First-principles data

formula, case, functional, remark, result
pristine (001) facet of monoclinic-phase HfO2, "ordered monolayer of the carboxylic acid C5H10O2 (R-COOH → RCOO* + H*, R = butyl, H* on a surface anion)", r2SCAN+rVV10 on rev-vdW-DF2 geometries, "this kind of calculation missed its lab check; at one density or more, includes a rearrangement of the surface", "energetically most favourable coverage on a per-molecule basis, of 2.53 and 3.79 2.53 molecules/nm²"
bare Cu2O(111), "ordered monolayer of C6H6O (R-OH → RO* + H*, R = phenyl, H* on a surface anion)", rev-vdW-DF2, "this kind of calculation missed its lab check; a non-stoichiometric surface may be more stable; at one density or more, not every molecule is bonded to the surface; at one density or more, protons moved, so the layer isn't quite the equation's product; at one density or more, includes a rearrangement of the surface", "energetically most favourable coverage on a per-molecule basis, of 3.23 and 4.84 3.23 molecules/nm²"
(110) face of bare molybdenum, "ordered monolayer of the carboxylic acid C13H26O2 (R-COOH → RCOO* + ½ H2, R = dodecyl)", BEEF-vdW on rev-vdW-DF2 geometries, "this kind of calculation missed its lab check; at one density or more, a carboxylate has bent over, and binds through its carbon too", "optimal packing density among 3.58, 4.09 and 4.77 (lowest energy per molecule) 3.58 molecules/nm²"
bare (0001) surface of α-Al2O3, "ordered monolayer of the thiol C6HF5S (R-SH → RS* + H*, R = pentafluorophenyl, H* on a surface anion)", r2SCAN+rVV10 on rev-vdW-DF2 geometries, "this kind of calculation missed its lab check; at one density or more, a surface atom has sunk, which raises the work function, and another form may be as low", "optimal packing density among 2.04, 2.56 and 3.41 (lowest energy per molecule) 2.04 molecules/nm²"
bare Cu(111), "ordered monolayer of the thiol C2H6S (R-SH → RS* + ½ H2, R = ethyl)", BEEF-vdW on rev-vdW-DF2 geometries, this kind of calculation missed its lab check; without the metal adatoms that real thiolates bind, "optimal packing density among 3.64, 4.55 and 5.21 (lowest energy per molecule) 4.55 molecules/nm²"